Simulation summary

At the MACE-MPA-0+D3(BJ) (machine-learned potential) level, BaBrI (F-43m) shows a lowest q = 0 optical phonon frequency ν_opt (minus sign if imaginary) of 82.80 cm-1.
According to DFT (PBE), rhombohedral TaBiCs4Cl12 (R-3m) (biaxial ε∥ = -1%, (0001) plane) (remark: doubtful: the result may have an error that comes from the set-up or the analysis) has an electron effective mass of 4.76 m_0.
At the PBE+D3(BJ) level, 1T-platinum ditelluride shows a lowest q = 0 optical phonon frequency ν_opt (minus sign if imaginary) of 104.7 cm-1.
According to DFT-LDA, tetragonal Fe3SSe2 (P4/nmm) has an average volume per atom of 16 Å³ per atom.
According to DFT (PBEsol), trigonal ZnPbSeTe (P3m1) has an electron effective mass of 0.30 m_0.
According to DFT (PBE), tetragonal Co2Fe2N (P4/mmm) (biaxial ε∥ = -3.6%, (001) plane) has an electronic density of states near the Fermi level (within about 0.2 eV) of 0.997 states/eV per atom, a spin polarization ratio near the Fermi energy of -35.48 %, a highest spin moment of any atom of 2.083 Bohr magnetons and an average in-plane stress (σxx + σyy)/2 (tensile > 0) of -16.57 GPa.
At the DFT-LDA level, hexagonal ZrHfN2 (P-6m2) shows a cell parameter a of 3.122 Å, a lattice parameter c of 5.379 Å, a crystallographic density Dx of 10.89 g/cm3 and an avg. NN distance rNN of 2.243 Å.
At the DFT (PBEsol) level, monoclinic Cu3SnO4 (P2/m) (at a pressure of 1.5 GPa) shows an electronic density of states near the Fermi level (within about 0.2 eV) of 0.415 states/eV per atom, a spin polarization ratio near the Fermi energy of -68.27 % and a highest spin moment of any atom of 0.522 Bohr magnetons.
At the r2SCAN+D3(BJ) level, Sb2S3 (R-3m) (-2.4% biaxial strain in the (0001) plane) shows a strain energy of 10.67 meV per atom and an average in-plane stress (σxx + σyy)/2 (tensile > 0) of -2.997 GPa.
At the HSE06 hybrid DFT level, rhombohedral HfZn2GeO6 (R3) shows a calculated energy band gap of 5.0 eV.
Measurements on unstrained Zr2Ni (I4/mcm) find a band gap of 0 eV (a metal, no gap). At the DFT-LDA level, C16 Zr2Ni (I4/mcm) (-4.5% uniaxial strain along [100], other dimensions held) shows a calculated energy band gap of 0.0 eV.
According to DFT (PBE), orthorhombic tin dioxide (Pbcn) (in the unit cell of TiO2) has a lowest q = 0 optical phonon frequency ν_opt (minus sign if imaginary) of 65.24 cm-1.
At the DFT (PBEsol) level, GaBO2Se (Cc) (on the lattice of GaBO2Te) shows a calculated energy band gap of 0.7 eV.
According to DFT-LDA, monoclinic SnTiTe4 (P2/m) has an electronic density of states near the Fermi level (within about 0.2 eV) of 0.573 states/eV per atom.
At the MACE-MPA-0 (machine-learned potential) level, tetragonal PdNi (P4mm) shows an average volume per atom of 13 Å³ per atom.
At the PBEsol+D3 level, hexagonal BSbO4 (P6422) shows a relative energy vs. the P3121 polymorph of 226.7 meV per atom.
At the DFT (PBEsol) level, a sheet of TaSe2 (remark: without LO-TO splitting) shows a top zone-centre optical mode of 260 cm-1.
At the PBE+U level, orthorhombic Nb2FeCsO7 (Pmc21) shows a cell parameter a of 11.34 Å, a unit cell dimension b of 5.205 Å and a lattice parameter c of 5.385 Å.
At the rigid-ion Morse (force field) level, trigonal Ti2ZrSr3O9 (P-3m1) shows an average volume per atom of 13 Å³ per atom.
At the PBE0 level, monoclinic HfSiN2O (Cm) shows a calculated min. direct gap of 5.204 eV.
At the HSE06@PBE level, monoclinic Cs2ClBr (C2/m) (biaxial ε∥ = +0.8%, (001) plane) shows a calculated energy band gap of 5.5 eV.
According to DFT-LDA, orthorhombic cesium strontium bromide (Pnma) has an electron effective mass of 0.31 m_0.
According to DFT (PBE), monoclinic BST50 (Pm) (biaxial ε∥ = +2.4%, (001) plane) has a strain energy of 6.123 meV per atom and an average in-plane stress (σxx + σyy)/2 (tensile > 0) of 3.365 GPa.
At the DFT (PBEsol) level, delta-TiH2 (Fm-3m) (remark: doubtful: the cell is unstable against strain in DFT) shows a c11 of 127.3 GPa, a c12 of 163.4 GPa and a c44 of -14.04 GPa.